Calculations on a nearest-neighbor F_i–P_Si pair in alpha-quartz silicon dioxide in P3221, #154 (charge +1, spin 1/2, about C1 symmetry, nucleus: Si with 4 O at 1.62 to 1.88 Å and 1 F at 1.64 Å, 1.88 Å from the atom with the most spin) with r2SCAN on HSE06 geometries (remark: HSE06, which gave the structure, may spread the hole too far) yield a net spin on the atom (in its Voronoi cell) of -0.011 electrons.

With CCSD(T)//ωB97X-D3(BJ), we obtain for gaseous Mo(CO)(CNMe) (name: carbonyl(methyl isocyanide)molybdenum) (remark: a ground state's spin is unsure) a vertical ionization energy of 6.56 eV.

With optB88-vdW//rev-vdW-DF2, we obtain for c-[C(C(CH2)(CH3))CHCHC(CH3)CHCH]* + O* → c-[C(C(CH2)2)CHCHC(CH3)CHCH]* + OH* on Ru(10-15) (remark: the same calculation in rev-vdW-DF2 missed its lab check) an activation barrier from the separately adsorbed reactants of 1.52 eV.

With CCSD(T)//ωB97X-D3(BJ), we obtain for the I-loss channel forming SnFI⁻ in DEA to gaseous SnFI2 (remark: not checked against measurements) a thermochemical threshold energy at 0 K of -0.79 eV.

Calculations on a N_O center in polar orthorhombic zirconium dioxide (on the 4a site with 3 Zr + 1 O neighbours at a mean 2.23 Å) with r2SCAN meta-GGA yield a unpaired electrons (charge +5) of 0.0, a unpaired electrons (charge +4) of 1, a unpaired electrons (charge +3) of 0.0, a unpaired electrons (charge +2) of 1, a unpaired electrons (charge 0) of 1 and a unpaired electrons (charge -1) of 0.0.

Calculations on a C atom (bonded to 3 H and O) of intact adsorbed SiMe3(OMe) on bare NiAl(110) surface (coverage 1.08 per nm²) with r2SCAN+rVV10 yield a bond length C-H of 1.09 Å, a bond length C-O of 1.45 Å and a height above the adsorbate-free surface's top heavy atom of 2.9 Å.

Calculations on CCHCHCHC* → CCHCHCC* + H* on Mo(110) with harmonic transition-state theory on r2SCAN+rVV10//rev-vdW-DF2 (remark: the same calculation in rev-vdW-DF2 missed its lab check on barriers) yield a log10 of the forward rate constant in s⁻¹ (200 °C) of 7.8, a log10 of the forward rate constant in s⁻¹ (300 °C) of 8.7, a log10 of the forward rate constant in s⁻¹ (400 °C) of 9.3 and a log10 of the backward rate constant in s⁻¹ (300 °C, per site at unit coverages) of 3.4.

Calculations on the etch step (*Si)2(*SiCl)SiCl → the surface without it + SiCl2(g) (SiCl2 leaving, with its neighbour's Cl; biaxially strained by -2%) on Cl-terminated Si(100)-(2×1) (one Cl per dimer atom) (1.14 nm² cell) with r2SCAN+rVV10 (remark: not checked against measurements; for the first to leave a perfect terrace; the product is barely a minimum) yield a reaction energy (to the adsorbed products, before desorption) of 4.70 eV.

Calculations on a shorted capacitor of tetragonal (P4mm) PbZr0.5Ti0.5O3 (001) between SrO-ended SrRuO3(001) electrodes (17 cation planes thick, ending in (Zr,Ti)O2, ordered alloy, cubic perovskite SrRuO3 strained to fit the film, abrupt single-domain model, planes counted from the interface that the polarization points away from) with r2SCAN+rVV10 (remark: not checked against measurements) yield a mean cation Bader charge in cation plane 1 of 2.46 e, a mean cation Bader charge in cation plane 2 of 1.41 e, a mean cation Bader charge in cation plane 3 of 2.47 e, a mean cation Bader charge in cation plane 4 of 1.41 e, a mean cation Bader charge in cation plane 5 of 2.47 e and a mean cation Bader charge in cation plane 6 of 1.41 e.

Calculations on an O atom (bonded to 2 In and 1 Ga; 2.86 Å from the defect) at an O vacancy holding one H (charge +1; as H on metal; the missing O was bonded to 3 In and 1 Ga; nearest metals Ga at 1.7 Å, In at 2.3 Å, In at 2.6 Å, In at 2.7 Å and In at 3.3 Å) in amorphous In-Ga-Zn oxide (In:Ga:Zn = 3:1:1) with HSE06 on r2SCAN geometries (remark: such values missed their lab check; a learned potential made the glass) yield a quadrupole coupling C_Q of ¹⁷O of 6.95 MHz.

With ωB97M-V//ωB97X-D3(BJ), we obtain for the gas-phase ion-pair formation e⁻ + AlCl(OtBu) → AlCl⁻ + OtBu⁺ (rearranged) + e⁻ (remark: not checked against measurements) a thermochemical threshold energy at 0 K of 8.52 eV.

Calculations on crystalline germanium (Fd-3m) with 3.4×10²⁰ cm⁻³ of antimony impurities occupying 0.781% of the lattice sites (periodic array of neutral dopants, at the undoped r2SCAN lattice, no spin-orbit coupling, conduction band edge taken at L) with HSE06 on r2SCAN geometries (remark: this method missed its lab check; the sampled k-points may miss some valleys) yield a Fermi level above the valence band edge of 1.014 eV, a rise of the absorption edge of 0.344 eV, an optical effective mass of the electrons of 0.146 m_e and a unscreened plasma energy of 1.80 eV.

With r2SCAN+rVV10 with HSE06 band edges, we obtain for a Hf_As center in α-arsenic selenide (on the 4e site with 3 Se neighbours at a mean 2.42 Å) (remark: this method missed its lab check on levels) a zero phonon line (hole capture at charge 0) of 1.27 eV.

Calculations on gaseous Rh(OH)3 (name: trihydroxorhodium) with binary-encounter-Bethe (BEB) theory on Hartree-Fock orbitals with an ωB97M-V threshold (remark: not checked against measurements; Hartree-Fock's electronic state may differ from DFT's) yield a total electron-impact ionization cross section at 70 eV of 9.55 Å², a total electron-impact ionization cross section at 100 eV of 9.85 Å², a total electron-impact ionization cross section at 200 eV of 8.58 Å², a total electron-impact ionization cross section at 500 eV of 5.44 Å² and a total electron-impact ionization cross section at 1000 eV of 3.40 Å².

Calculations on the post-reaction complex for the gas-phase ligand metathesis MoCl5 + BH3 → MoHCl4 + BH2Cl (doublet) with ωB97X-V yield a Mo-Cl distance (bond that the reaction breaks) of 3.83 Å, a Mo-Cl Mayer bond order (bond that the reaction breaks) of 0.03, a B-H distance (bond that the reaction breaks) of 2.86 Å, a B-H Mayer bond order (bond that the reaction breaks) of 0.00, a Mo-H distance (bond that the reaction forms) of 1.65 Å and a Mo-H Mayer bond order (bond that the reaction forms) of 0.87.

Calculations on an isolated pair of neutral C and O atoms (lowest electronic state found, head-on collision, by centre-of-mass energy) with scalar-relativistic MP2 (remark: not checked against measurements) yield a distance of closest approach (at 1000 eV) of 0.2164 Å and a distance of closest approach (at 3000 eV) of 0.1175 Å.